Calculated properties

## β-Si3N4(0001) surface with 6.0 OH and 6.0 NH groups per nm², C atom (bonded to 3 H and Al; one of 3 alike) of intact adsorbed AlMe3, adsorbate coverage of 0.67 per nm²
r2SCAN on r2SCAN+rVV10 geometries results
remark: the surface is metastable, as it has a lower form
ground-state Bader charge of C: -0.70 e
QTAIM charge of C in the presence of the core hole, including the hole's charge: -1.35 e
adsorbate's uptake of Bader electrons in response to core ionisation (overstates the charge transfer): 0.08
highest minus lowest initial-state C 1s core-level shift (CLS) among like atoms: 0.60 eV

## an O vacancy in amorphous In-Ga-Zn oxide (In:Ga:Zn = 2:3:1), mean over sites
r2SCAN + transition-state theory results
remark: a learned potential made the glass; not checked against measurements; leaves out hops that are too fast for the theory, which lowers the mean
log10(k/s⁻¹) for the lowest-barrier vacancy jump at 400 °C, q = +2: 7.8

## monoclinic zirconium(IV) oxide, gallium substitutional on zirconium neighboring a tantalum substitutional on zirconium, charge -1, spin 1/2, about C1 symmetry, nucleus: O with 1 Ga at 2.07 Å, 2 Zr at 2.17 to 2.42 Å and 1 Ta at 2.22 Å, 2.22 Å from the atom with the most spin
HSE06 results
¹⁷O HFC principal value Aii (lowest in magnitude): 2.50 MHz
¹⁷O A-tensor eigenvalue of intermediate magnitude: 4.28 MHz
largest-magnitude principal value of the ¹⁷O hyperfine tensor: -6.31 MHz
core correction A1c to the ¹⁷O Fermi-contact hyperfine coupling: 1.03 MHz

## MoP (P-6m2), Fe migration by the vacancy mechanism, on P's site, paired with a vacancy of P
optB86b-vdW on r2SCAN geometries results
remark: not checked against measurements; an upper bound; activation energies built on it missed their lab check
barrier to migration parallel to the (001) plane: 1.82 eV
upper bound on the migration barrier for three-dimensional diffusion: 3.45 eV
highest saddle-point energy for solute jumps, relative to the most stable solute–vacancy pair: 0.65 eV

## Ir (Fm-3m), solute W on the (111) surface, unreconstructed, with the B step (close-packed, with a triangular microfacet), on the vicinal (332) surface with terraces 12.5 Å wide, one W per 8.1 Å of step, with W in place of a step-edge Ir atom
RPBE on rescaled PBEsol geometries results
local magnetic moment on W: 0.0 μB

## amorphous In-Ga-Zn oxide (In:Ga:Zn = 1:3:2), O atom (of a hydroxyl; neighbours Zn at 2.01 Å (which has 4 O), In at 2.21 Å (5 O), Zn at 2.23 Å (4 O); H at 0.971 Å; 0.97 Å from the defect) at interstitial H (charge +1; as a hydroxyl; nearest metals Zn at 2.4 Å, In at 2.5 Å, Zn at 2.6 Å, Ga at 2.8 Å and Zn at 3.5 Å), 1 eV broadening, energy scale calibrated to ZnO's measured peak
r2SCAN with half a core hole results
remark: such values missed their lab check; a learned potential made the glass
oxygen K-edge photoabsorption onset (defined by σ reaching 0.25 Mb): 533.40 eV
O K-edge absorption centroid position in the 528–548 eV window: 540.06 eV
position of the 1st of 3 absorption peaks at the O K edge: 536.7 eV
hν at the 2nd of 3 O K-edge absorption maxima: 539.6 eV
hν at O K-edge XAS peak 3 of 3: 542.2 eV

## luzonite Ga3AlAs4, copper substitutional on aluminum, atomically ordered alloy
r2SCAN with HSE06 band edges + a polaron self-interaction correction results
remark: less sure for a partly filled d or f shell; may be too deep; a charge may not be stable; this method missed its lab check
(−/2−) thermodynamic transition level above the valence band edge: 0.87 eV
(−/2−) thermodynamic transition level below the conduction band edge: 0.80 eV

## reaction MoO2(acac)2* → MoO2(CH3C(O)CHC(CH2)O)(acac)* + H* on Mo(321), acac: acetylacetonate
harmonic transition-state theory on rev-vdW-DF2 results
remark: this method missed its lab check on barriers; the barrier may be far too high, as the path may not begin at the reactant's lowest pose
lg(k_fwd/s⁻¹) at 200 °C: 7.7
lg(k_fwd/s⁻¹) at 300 °C: 8.6
lg(k_fwd/s⁻¹) at 400 °C: 9.3